DFT results

We ran HISS on Li on Hf's site in monoclinic HfO2 [P21/c] (net spin 2 μB at charge +1 and 1 μB at charge 0) (remark: the same atoms are lower as another defect; such values missed their lab check) and found that its vertical photoluminescence energy for electron capture at charge +1 is 3.71 eV.
We ran HSE06 on interstitial O in hexagonal La2O3 [P-3m1] (charge +1, spin 1/2, about Ci symmetry) (remark: this charge is never the stable one) and found that its spin population summed over all La atoms is 0.01 electrons and its spin population summed over all O atoms is 0.99 electrons.
We ran PBE0-D3(BJ) on r²SCAN+rVV10 geometries on the reaction Si-H + NH3 → Si-NH2 + H2 of one molecule with one Si-H bond in a-SiCN:H with 39 at.% H (modeled as Si36N22C28H54) (one 1.5 Å bond chosen for a low-energy saddle point, first coordination shell 2 H + 1 N + 1 C around the attacked Si and 1 Si around the leaving H) (remark: the glass is a bond-switching model) and found that its theoretical band gap at Γ of the host cell before the molecule is added is 5.49 eV, its theoretical supercell band gap at Γ with the unreacted molecule nearby is 5.43 eV and its theoretical zone-centre energy gap of the cell at the product geometry is 5.45 eV.
When the reaction O-H* + Ru(dmbd)(CO)3 → O-Ru(CO)3(dmbd·H)* (Ru(dmbd)(CO)3 = tricarbonyl(2,3-dimethylbutadiene)ruthenium) at a full inhibitor layer of acetic acid (bound by AcOH + OH* → C2H3O2* + H2O; 0.7 per nm²) on SiOCH model surface of methylated a-SiO2 (2.8 Si-CH3/nm², 1.4 OH/nm²) (A = 1.45 nm², P = 10 Pa) is calculated with transition-state theory on HSE06-D3(BJ)//r²SCAN+rVV10 (remark: not checked against measurements; an unconfirmed saddle; one patch of a glass that a learned potential made; the slab may have a lower form; with estimated vibrations), the log10 of the forward rate constant from the adsorbed state (s⁻¹) at 250 °C is -11.6.
When Cu in place of one Si atom in the top plane of the Si-terminated TaSi2(10-12) surface is calculated with rev-vdW-DF2 (remark: this method missed its lab check on pure metals; metastable, as a structure with a displaced host atom lies lower), the substitution energy of Cu for Si relative to bulk Cu and bulk Si is 1.68 eV and the seg. energy (ref. like site at depth 4.2 Å, negative favors this site) is 0.40 eV.
When [Zn(OH)(H2O)5]+ (solvent: water) (octahedrally coordinated, singlet spin state) is calculated with ωB97M-V/SMD//B3LYP-D4 with 12 explicit outer waters, the mean net charge of the outer water shell from IAO population analysis is 0.22 e.
When gaseous Os(OH)3 (name: trihydroxoosmium) is calculated with ωB97M-V//ωB97X-D3(BJ), the electronic energy difference E(quartet) − E(doublet) is 0.43 eV.
We ran B3LYP-D4/C-PCM on Si-N bond breaking by H2O (aqueous, Si3N4 cluster model SiF3-NH2) (3 additional explicit water molecules, pure water, associative mechanism) (remark: this method missed its lab check; ωB97M-V's Si-N barriers are far below those from measured etch rates) and found that its increase in Gibbs energy at 25 °C across the pair of points setting the barrier in ωB97M-V is 34.8 kJ mol⁻¹.